First-principles data

Compound, Symmetry, Functional, Remark, Result
Sr₂Ca₃As₄, "P2₁/c, #14", r2SCAN+rVV10, -, gap slope with pressure -30.5 meV/GPa; theoretical gap slope with log volume 1.47 eV; theoretical least direct gap slope with log volume 1.57 eV; hydrostatic bulk modulus 48.2 GPa
Au2RuBr6, C2/c, r2SCAN+rVV10, -, states at the Fermi level 0.24 per eV per atom
K₃As₂Br₆Cl₃, "P3̄m1, #164", HSE06 hybrid DFT, -, theoretical least direct gap 2.63 eV; theoretical band gap with spin-orbit coupling 2.57 eV
C₉H₄Br₃N, "P2₁/c, #14", r2SCAN+rVV10, -, electron density of states mass 11 m_e; effective density of conduction states at 300 K 9e+20 per cm³; distance to the next conduction band 0.00 eV; hole mass 11 m_e; hole density of states mass 9.3 m_e; effective density of valence states at 300 K 7.1e+20 per cm³
KTaCl₂F₄, "P4₂/mcm, #132", r2SCAN meta-GGA, -, energy above hull 18 meV/atom; cohesive energy 4.79 eV/atom; density 3.53 g/cm³; formation energy with spin-orbit coupling -2.924 eV/atom
Y₂MnC₄, "P1̄, #2", r2SCAN meta-GGA, -, elastic constant (C44) 68.0 GPa; elastic constant (C55) 59.2 GPa; elastic constant (C66) 56.2 GPa; elastic constant (C14) 7.8 GPa; elastic constant (C15) -2.5 GPa; elastic constant (C16) 8.9 GPa
SrPtP, "P6̄m2, #187", r2SCAN meta-GGA, -, elastic constant (C11) 186 GPa; elastic constant (C12) 105 GPa; elastic constant (C13) 47.3 GPa; elastic constant (C33) 118 GPa; elastic constant (C44) 36.2 GPa
Yb₃Rh₃Ga₈, "Immm, #71", r2SCAN meta-GGA, -, plasma frequency 2.94 eV; rms Fermi velocity 3.01 ×10⁵ m/s; resistivity times mean free path 18.6 ×10⁻¹⁶ Ω m²; lowest plasma frequency 2.32 eV; highest plasma frequency 3.51 eV; resistivity times mean free path along best axis 13.2 ×10⁻¹⁶ Ω m²
MnPtZnGa, I-4m2, r2SCAN meta-GGA, "metallic, and in good metals electrons carry most of the heat", bulk over shear modulus 2.67; longitudinal sound speed 4.40 km/s; transverse sound speed 2.20 km/s; mean sound speed 2.47 km/s; Debye temperature 302 K; minimum lattice thermal conductivity 0.83 W/(m K)
BaIn₂Sn₂, "I4/mmm, #139", r2SCAN meta-GGA, -, states at the Fermi level 0.31 per eV per atom
Sc₄Pt₂Au, "R3̄m, #166", r2SCAN meta-GGA, -, states at the Fermi level per eV per atom of its element (Sc 3d) 0.72; states at the Fermi level per eV per atom of its element (Pt 5d) 0.19; states at the Fermi level per eV per atom of its element (Au 5d) 0.20
La₂Ag₁₂Al₅, "R3̄m, #166", r2SCAN meta-GGA, -, absorption of a small sphere in water (400 to 700 nm) 22 μm²/μm³; absorption of a small sphere in water (700 to 1350 nm) 4.4 μm²/μm³